formula & symmetry & functional & remark & mixing energy relative to NaSr2InBr6 and NaSr2InI6 in the R3 structure [meV atom⁻¹] \\
\hline
InSr2NaI4Br2 & P1 & GAM & doubtful: it includes the strain energy of another functional's geometry & 5.168 \\